Computed values

When CrCdAlF₆ (P312, trigonal) is calculated with r²SCAN+SOC, the highest spin magnetic moment among all atomic sites is 2.856 μ_B and the maximum absolute local orbital moment is 0.026 μ_B.

We ran GGA-PBEsol on Ti₂RuCu (P4/mmm, tetragonal) and found that its lowest ω_opt(Γ) (< 0 if imaginary) is 91.65 cm^-1.

When Re3C (P-6m2) is calculated with GGA-PBEsol, the D(E) averaged from about 0.4 eV below to about 0.4 eV above EF is 0.425 states/eV per atom and the frequency of the highest optical mode at Γ in the computed cell is 678.2 cm^-1.

When As₂SSe₂ (R3̄m, rhombohedral) is calculated with N12, the calculated minimum direct band gap is 0.624 eV.

We ran HSE06 hybrid DFT on BaNiSn₂Ge (I4mm, tetragonal) (same cell size and shape as SrNiSn₂Ge) and found that its calculated electronic band gap is 0.00 eV.

We ran HSE06 hybrid DFT on Mg2Al3GaO8 (Cm) and found that its avg. distance from Al to its 6 NNs is 1.921 Å and its avg. distance from Ga to its 6 NNs is 1.982 Å.

When MgSc₃Fe₂ (P4/mmm, tetragonal) is calculated with PBEsol+DMFT, the maximum long-time d-shell magnetic moment in the paramagnetic phase is 0.429 μ_B, the maximum instantaneous local moment of a d shell is 1.727 μ_B and the ratio of the quasiparticle effective mass to the band mass is 1.356.

When ZnBiS₂I (C2/m, monoclinic) is calculated with PET-OMat-S (machine-learned potential) (remark: without LO-TO splitting), the ω_max(Γ) is 303 cm^-1.

When ordered K₂S₀.₅Se₀.₅ (P4/mmm, tetragonal) is calculated with r2SCAN meta-GGA, the electron effective mass is 0.36 m_0.

When Pb3CdSe2Te2 (R-3m) is calculated with r2SCAN meta-GGA, the electron effective mass is 0.17 m_0.

When CaZr2Ir2 (I4/mmm) (+1.5% biaxial strain in the (001) plane) is calculated with HSE06 hybrid DFT, the D(E) averaged from about 0.2 eV below to about 0.2 eV above EF is 0.582 states/eV per atom, the strain energy per atom is 5.165 meV/atom and the mean in-plane stress (negative in compression) is 2.333 GPa.

When chalcopyrite ZnSiP2 (I-42d) (-0.8% uniaxial strain along [100]) is calculated with PET-OMat-S (machine-learned potential), the mean atomic volume is 19.2 Å3/atom.